Calculations on Sn₂ZnN (P6₃/mmc) with LDA (remark: doubtful) yield a density of states N(E) averaged over approximately EF ± 0.2 eV of 0.381 states/eV per atom.
With r²SCAN+rVV10, we obtain for WSbBi (I4/mmm) (+0.8% uniaxial strain parallel to [001]) a density of states N(E) averaged over approximately EF ± 0.2 eV of 0.401 states/eV per atom, a strain energy per atom of 0.159 meV/atom and a uniaxial stress (tension positive) of 0.442 GPa.
With PBEsol, we obtain for Fe₂Co₃Cu₃ (P4̄m2) (+2% [110] uniaxial strain, lateral dimensions fixed) a density of states N(E) averaged over approximately EF ± 0.2 eV of 0.707 states/eV per atom, a spin polarization near the Fermi level of -52.15 %, a largest atomic spin magnetic moment of 2.673 Bohr magnetons and a uniaxial stress (tension positive) of 6.088 GPa.
With HSE06+D3(BJ), we obtain for MnFeSe₂ (P4̄m2) a density of states N(E) averaged over approximately EF ± 0.2 eV of 0.234 states/eV per atom, a spin polarization near the Fermi level of 85.31 % and a largest atomic spin magnetic moment of 3.971 Bohr magnetons.
Calculations on CoV (Pm3̄m) (-0.5% uniaxial strain parallel to [110]) with LAK yield a density of states N(E) averaged over approximately EF ± 0.2 eV of 0.349 states/eV per atom, a ⟨vF⟩ of 2.659 10⁵ m/s, a spin polarization near the Fermi level of 75.52 %, a largest atomic spin magnetic moment of 1.771 Bohr magnetons, a strain energy per atom of 0.291 meV/atom and a uniaxial stress (tension positive) of -1.355 GPa.
With PBEsol, we obtain for Zr3NiO (Cmcm) (+0.75% biaxial strain in the (010) plane) (remark: doubtful: the average over energy may be far from the value at the Fermi level itself, and can even change the other way) a density of states N(E) averaged over approximately EF ± 0.2 eV of 0.673 states/eV per atom.
Calculations on AuCu (Pm3̄m) with r²SCAN+D3(BJ) yield a density of states N(E) averaged over approximately EF ± 0.2 eV of 0.291 states/eV per atom and a ⟨vF⟩ of 11.26 10⁵ m/s.
With r2SCAN, we obtain for Pd₃Te₂ (Cmcm) a density of states N(E) averaged over approximately EF ± 0.2 eV of 0.557 states/eV per atom.
Calculations on ZrAu₃ (Pmmn) (biaxial ε∥ = +3%, (010) plane) with M06-SX yield a density of states N(E) averaged over approximately EF ± 0.2 eV of 0.336 states/eV per atom.
Calculations on YSc₂Ga₂N₅ (I4/mmm) (cell parameters taken from YSc₂In₂N₅) with LDA yield a density of states N(E) averaged over approximately EF ± 0.2 eV of 0.064 states/eV per atom.
Calculations on A15 Cr₃Rh (biaxial ε∥ = +0.5%, (001) plane) with PBEsol yield a density of states N(E) averaged over approximately EF ± 0.2 eV of 1.597 states/eV per atom, a strain energy per atom of 1.008 meV/atom and an average in-plane normal stress (+ tensile, − compressive) of 2.564 GPa.
With LAK, we obtain for δ-TiH2 (Fm-3m) (+2% uniaxial strain along [110], other dimensions held) a density of states N(E) averaged over approximately EF ± 0.2 eV of 0.540 states/eV per atom, a ⟨vF⟩ of 1.973 10⁵ m/s, a strain energy per atom of -0.054 meV/atom and a uniaxial stress (tension positive) of 1.637 GPa.